Calculated properties

According to r²SCAN+rVV10 with HSE06 band edges, a silicon atom occupying an aluminum lattice site in SrAl$_2$Se$_4$ [Cccm] (remark: further charges may be stable) has an emission width at 300 K (hole capture at charge 0) of 0.48 eV.